First-principles data

crystal, symmetry, system, functional, result
rhombohedral V4TiC5, "R-3m, #166", -1% biaxial strain in the (0001) plane, r2SCAN+D3(BJ), volume 8.9 Å³/atom
orthorhombic Zr6FeHg5, "Immm, #71", -, r²SCAN, density of states within about 0.4 eV of the Fermi level 0.718 states/eV per atom